First-principles data

HSE06 predicts that a N–vacancy defect pair ($\mathrm{N_{Si}}$–$\mathrm{V_{Si}}$) in Si (lowest formation energy configuration for each q) has a change in defect formation energy at -1.5% volumetric strain under hydrostatic deformation, charge state +1, Fermi level at the VBM of -280 meV, a change in defect formation energy at +1.5% volumetric strain under hydrostatic deformation, charge state +1, Fermi level at the VBM of 244 meV, a strain-induced change in formation energy of the defect in charge state +1 with the Fermi level at the valence band maximum, most favourable orientation, (001) biaxial strain of +2% of 501 meV and an E$_{form}$(ε = +1%) − E$_{form}$(ε = 0), uniaxial σ ∥ [110], q = +1, E$_{F}$ = E$_{V}$, lowest-energy orientation of 36 meV.
r2SCAN+rVV10 predicts that Mg and Ti co-doped wurtzite AlN (8.33% and 8.33% of cation sites, respectively) ((0001)-oriented film at +2% biaxial strain, single Al$_{40}$Mg$_{4}$Ti$_{4}$N$_{48}$ special quasirandom structure, monodomain) (remark: not checked against measurements) has a piezoelectric stress coefficient e$_{33}$ of 2.37 C/m², a piezoelectric stress coefficient e$_{31}$ of -0.49 C/m², a piezoelectric stress coefficient e$_{15}$ of -0.14 C/m² and an effective piezoelectric stress coefficient e$_{31}$,f of a clamped film of -1.56 C/m².
r2SCAN+rVV10 predicts that wurtzite Al$_{0.75}$Sc$_{0.25}$N doped with 8.33% La on the cation sites ((0001) film, in-plane biaxial strain 0%, a single quasi-random Al$_{32}$Sc$_{12}$La$_{4}$N$_{48}$ configuration) (remark: this method missed its lab check) has a k$_{t}$^2 of 14.4 %.
HSE06-D3(BJ)//r2SCAN+rVV10 predicts that the etch step (*Ge)2(*GeCl)GeCl + H2O(g) → (*Ge)2GeCl(OH) + *GeHCl (H2O breaking the Ge-Ge dimer bond) on Cl-terminated Ge(100)-(2×1) (one Cl per dimer atom) (1.28 nm² slab model) (remark: its k-points omit Γ, so the gap may be too wide) has a theoretical band gap of the thin slab before the reaction step, including surface states of 1.69 eV, a highest occupied orbital energy of the initial slab on the absolute vacuum scale of -6.68 eV, an energy of the lowest unoccupied state of the initial slab, referenced to vacuum of -4.99 eV, a theoretical transition-state bandgap of the thin slab with surface states of 1.71 eV and a theoretical gap between the highest occupied and lowest unoccupied levels of the thin slab with adsorbed products, including surface states of 1.71 eV.
r²SCAN predicts that a C–Li defect pair ($\mathrm{C_{Si}}$–$\mathrm{Li_{i}}$) in low quartz (O$_{2}$Si) (charge -1, atom: C with 2 O at 1.33 to 1.36 Å, part of the defect) has a ground-state q$_{Bader}$(C) of 1.20 e.
r²SCAN gives Ge on Y's site in cubic Y2O3 in Ia-3 (in its lowest form at each charge) (remark: its two charges lie on unlike sites or axes; not checked against measurements) a (+1/-1) thermodynamic transition level above the valence band edge of 2.91 eV, a pressure coefficient of ε(+1/-1) − E$_{V}$ of 49 meV/GPa and a pressure coefficient of the energy separation from the (+1/-1) level up to the CBM of -22 meV/GPa.
r²SCAN predicts that an O atom (bonded to 1 In and 3 Zn; to 4 Zn without the defect; 3.83 Å from the defect) at an O vacancy holding two H (charge +2; as one H on metal and a hydroxyl; the missing O was bonded to 1 Ga and 3 Zn; nearest metals Ga at 1.8 Å, Zn at 2.1 Å, Zn at 2.3 Å, Zn at 2.8 Å and Zn at 3.3 Å) in In-Ga-Zn oxide (amorphous, 1:3:6 metal atomic ratio) (remark: not checked against measurements; a learned potential made the glass; the structure isn't a minimum in HSE06; without the cell's charged background, about 0.2 eV higher per unit of positive charge; with the core hole its sign may differ) has an initial-state O 1s core-level binding energy shift relative to the O average in the defect-free film of -0.05 eV and an initial-state contribution to the O 1s binding energy shift, referenced to the same atom with no defect present of -0.01 eV.
r2SCAN-D4//ωB97X-D3(BJ) gives the gas-phase dissociative ionization e⁻ + MoCp(CO)2 → Mo(CO)2⁺ + Cp + 2 e⁻ (remark: not checked against measurements) a 0 K thermochemical threshold energy of 11.53 eV.